Computed values

CaPd5Si [P4/mmm] by phonons alone in r2SCAN, at 300 K => electron λ_mfp (300 K, r2SCAN) 29.2 nm
SmRh3C [Pm-3m] by phonons alone in r2SCAN, at 300 K => electron λ_mfp (300 K, r2SCAN) 38.4 nm
Zr2As3Se [P4mm] by phonons alone in r2SCAN, at 300 K => electron λ_mfp (300 K, r2SCAN) 10.5 nm
Nd3ZnO [Cmcm] by phonons alone in r2SCAN, at 300 K => electron λ_mfp (300 K, r2SCAN) 2.6 nm
ScMg2Ni [Cmcm] by phonons alone in r2SCAN, at 300 K => electron λ_mfp (300 K, r2SCAN) 5.3 nm
TiTaN [P4/nmm] by phonons alone in r2SCAN, at 300 K => electron λ_mfp (300 K, r2SCAN) 5.5 nm
PtCuGa4 [P4/mmm] by phonons alone in r2SCAN, at 300 K => electron λ_mfp (300 K, r2SCAN) 9.2 nm
ZrPd2 [I4/mmm] by phonons alone in r2SCAN, at 300 K => electron λ_mfp (300 K, r2SCAN) 9.7 nm
Sc5CO5 [C2/m] by phonons alone in r2SCAN, at 300 K => electron λ_mfp (300 K, r2SCAN) 10.3 nm